Computed values

r²SCAN+rVV10 predicts that YC (C2/m) has an elastic constant (C44) of 37.1 GPa, an elastic constant (C55) of 33.5 GPa, an elastic constant (C66) of 28.4 GPa, an elastic constant (C15) of -7.5 GPa, an elastic constant (C25) of 1.3 GPa and an elastic constant (C35) of -1.4 GPa.
r²SCAN+rVV10 predicts that C2H3CuN4S (P2_1/c) has an elastic constant (C44) of 15.7 GPa, an elastic constant (C55) of 12.9 GPa, an elastic constant (C66) of 11.2 GPa, an elastic constant (C15) of -1.4 GPa, an elastic constant (C25) of -2.7 GPa and an elastic constant (C35) of -9.9 GPa.
r2SCAN predicts that Hf3Rh2Zn3 (P-62m) has an elastic constant (C11) of 174 GPa, an elastic constant (C12) of 104 GPa, an elastic constant (C13) of 118 GPa, an elastic constant (C33) of 175 GPa and an elastic constant (C44) of 68.6 GPa.
r2SCAN gives GaPd3Sc4 (R-3m) an elastic constant (C11) of 172 GPa, an elastic constant (C12) of 86.2 GPa, an elastic constant (C13) of 77.8 GPa, an elastic constant (C33) of 179 GPa, an elastic constant (C44) of 40.7 GPa and an elastic constant (C14) of -5.3 GPa.
r2SCAN gives CuNiBaSi (P-6m2) an elastic constant (C11) of 160 GPa, an elastic constant (C12) of 58.2 GPa, an elastic constant (C13) of 28.1 GPa, an elastic constant (C33) of 119 GPa and an elastic constant (C44) of 12.1 GPa.
r2SCAN predicts that PdIrNi6 (P4/mmm) has an elastic constant (C11) of 306 GPa, an elastic constant (C12) of 174 GPa, an elastic constant (C13) of 181 GPa, an elastic constant (C33) of 309 GPa, an elastic constant (C44) of 135 GPa and an elastic constant (C66) of 140 GPa.
r2SCAN gives Ba2Ru3O10 (C2/m) an elastic constant (C11) of 66.3 GPa, an elastic constant (C12) of 33.1 GPa, an elastic constant (C13) of 48.2 GPa, an elastic constant (C22) of 88.0 GPa, an elastic constant (C23) of 84.2 GPa and an elastic constant (C33) of 206 GPa.
r2SCAN gives Fe7Co (P2/m) an elastic constant (C44) of 90.4 GPa, an elastic constant (C55) of 66.0 GPa, an elastic constant (C66) of 60.6 GPa, an elastic constant (C15) of 3.2 GPa, an elastic constant (C25) of -27.6 GPa and an elastic constant (C35) of 23.2 GPa.
r2SCAN gives Heusler GaHfCo2 an elastic constant (C11) of 266 GPa, an elastic constant (C12) of 113 GPa and an elastic constant (C44) of 110 GPa.
r²SCAN+rVV10 gives Cd2As3I (C2/c) an elastic constant (C44) of 22.3 GPa, an elastic constant (C55) of 19.8 GPa, an elastic constant (C66) of 28.6 GPa, an elastic constant (C15) of -5.1 GPa, an elastic constant (C25) of -3.8 GPa and an elastic constant (C35) of -3.1 GPa.
r2SCAN predicts that RbGeB3O7 (Pna2_1) has an elastic constant (C44) of 32.9 GPa, an elastic constant (C55) of 10.5 GPa and an elastic constant (C66) of 28.4 GPa.
r²SCAN+U predicts that CoNiLa2O6 (R-3) has an elastic constant (C15) of 4.2 GPa.
r2SCAN gives TiPb4O6 (Cc) an elastic constant (C11) of 56.4 GPa, an elastic constant (C12) of 11.8 GPa, an elastic constant (C13) of 32.2 GPa, an elastic constant (C22) of 51.1 GPa, an elastic constant (C23) of 19.2 GPa and an elastic constant (C33) of 70.5 GPa.
r2SCAN gives Eu2O6S (C2/c) an elastic constant (C11) of 167 GPa, an elastic constant (C12) of 98.2 GPa, an elastic constant (C13) of 83.5 GPa, an elastic constant (C22) of 191 GPa, an elastic constant (C23) of 79.2 GPa and an elastic constant (C33) of 188 GPa.
r²SCAN+rVV10 predicts that CuLaCaTe2Se (Cmcm) has an elastic constant (C44) of 13.0 GPa, an elastic constant (C55) of 24.7 GPa and an elastic constant (C66) of 31.9 GPa.
r²SCAN+U gives WFeNdNaO6 (P2_1) an elastic constant (C11) of 205 GPa, an elastic constant (C12) of 101 GPa, an elastic constant (C13) of 97.1 GPa, an elastic constant (C22) of 183 GPa, an elastic constant (C23) of 97.7 GPa and an elastic constant (C33) of 231 GPa.